DFT results

| formula | space group | method | remark | result |
|---|---|---|---|---|
| Ag3SbSe4 | I-42m | r2SCAN+rVV10 | - | wavelength of the reflectance dip 680 nm; reflectivity at the dip 20 % |
| hexagonal C1 Hf1 Sn1 Ti1 | P63mc | r2SCAN | - | principal EFG component V_zz at the Hf site 12.1 ×10²¹ V/m²; hafnium electric field gradient (EFG) asymmetry parameter 0.00; magnitude of the Hf quadrupole coupling constant 988 MHz; Hf NQR frequency ν_NQR (highest line) 212 MHz; principal EFG component V_zz at the Ti site 1.63 ×10²¹ V/m²; titanium electric field gradient (EFG) asymmetry parameter 0.00 |
| monoclinic Cu1 S3 Sb1 Sr1 | P21/m | r2SCAN | - | m_e*[010] 0.19 m₀; electron effective mass at 3° from the a axis 0.62 m₀; electron mass 3° off the ab-plane normal 16 m₀ |
| MgZrCoRh | P4mm | r2SCAN | - | Zr 4d PDOS at E_F (states/eV/Zr atom) 0.34; Co 3d PDOS at E_F (states/eV/Co atom) 0.18; Rh 4d PDOS at E_F (states/eV/Rh atom) 0.36 |
| SmNiSi2 | Cmcm | r2SCAN | - | G 74.3 GPa; elastic modulus (E) 187 GPa; lateral contraction ratio ν 0.26; density 6.59 g/cm³; hydrostatic bulk modulus 127 GPa; universal anisotropy index A^U 0.25 |
| orthorhombic B1 Be1 W2 | Amm2 | r2SCAN | - | 400–700 nm absorption cross section per volume of a sphere in water in the small-particle limit 14 μm²/μm³; 700–1350 nm absorption cross section per volume of a sphere in water in the small-particle limit 5.2 μm²/μm³ |
| orthorhombic Ca3 Ga1 In1 | Cmcm | r2SCAN | - | reflectance (λ = 450 nm) 50 %; reflectance (λ = 550 nm) 64 %; reflectance (λ = 633 nm) 70 %; reflectance (λ = 650 nm) 71 % |
| triclinic C10H6F3LiN6 | P-1 | r2SCAN+rVV10 | - | electron band mass 26.00 m₀ |
| triclinic I1 S4 U1 | P-1 | r2SCAN+rVV10 | - | n(U 6d) per atom summed over filled states 2.6; n(U 5f) per atom summed over filled states 2.9; occupied U 5f band center relative to the Fermi level -1.59 eV; n(S 3p) per atom summed over filled states 4.1; occupied S 3p band center relative to the Fermi level -3.90 eV; n(I 5p) per atom summed over filled states 5.2 |
| orthorhombic Ni5 Pt1 | Amm2 | r2SCAN | - | mean Bader basin volume V_Bader of Ni 10.7 Å3; mean Bader basin volume V_Bader of Pt 16.0 Å3 |
| orthorhombic Rh1 Sc2 Zn1 | Pmma | r2SCAN | metallic, and in good metals electrons carry most of the heat | bulk/shear modulus ratio 2.21; longitudinal sound velocity 5.32 km s⁻¹; transverse acoustic velocity 2.83 km s⁻¹; average speed of sound 3.16 km s⁻¹; θ_D 362 K; lower limit of lattice thermal conductivity 0.91 W m⁻¹ K⁻¹ |
| ScZrNi2 | Amm2 | r2SCAN | - | real part of the relative permittivity at 633 nm -1.3; dielectric loss factor ε″ at 633 nm wavelength 23 |